DFT results

We ran ωB97M-V//ωB97X-D3(BJ) on gaseous VCl3(NEt2) (name: trichloro(diethylamido)vanadium) (remark: spin-contaminated) and found that its V 3d character of the orbital vacated on vertical ionization is 75 %, its Cl 3p character of the orbital vacated on vertical ionization is 20 % and its hole-orbital RMS radius (vertical ionisation) is 1.3 Å.